Calculated properties

| crystal | space group | case | method | result |
|---|---|---|---|---|
| Ga2PSb | Pmc21 | on the lattice of Al2PSb | HSE06 | calculated smallest direct gap 0.826 eV |
| LaSbS2F2 | Pmn21 | biaxial ε∥ = +2.25%, (001) plane | LDA | cell volume per atom 18.0 Å^3/atom |
| AgHg2GaSeS3 | Cm | - | PET-OMAD-S (machine-learned potential) | bulk modulus 59 GPa |
| Cd2Zn3S2Se3 | Imm2 | +1.5% biaxial strain in the (001) plane, other dimensions held | RS-DDH | calculated band gap 2.02 eV |